Calculations on MoP (P$\bar{6}$m2) (-3% uniaxial strain along [11-20]) with LDA yield a DOS within ~0.2 eV of E$_F$ of 0.362 states/eV per atom, a ⟨v$_F$⟩ of 6.592 10⁵ m/s, a strain energy of 12.53 meV atom⁻¹ and a uniaxial stress (tension positive) of -9.759 GPa. Calculations on ordered GaAs$_{0.5}$Sb$_{0.5}$ (Pmc2$_1$) (-1% uniaxial strain along [100]) with SevenNet-0+D3(BJ) (machine-learned potential) yield a strain energy of 0.420 meV atom⁻¹ and a uniaxial stress (tension positive) of -0.528 GPa. Calculations on Au$_2$CuSn$_3$ (Cm) (-2% biaxial strain in the (010) plane) with PET-OMat-S (machine-learned potential) yield a strain energy of 6.170 meV atom⁻¹ and a mean in-plane stress σ$_∥$ (positive = tensile) of -2.200 GPa. Calculations on O$_6$PbSnTi$_2$ (R32) with PBE yield a lattice parameter along the a axis of 5.601 Å, a lattice constant c of 13.66 Å, a density ρ of 6.947 g/cm3 and a mean nearest-neighbor separation of 2.109 Å.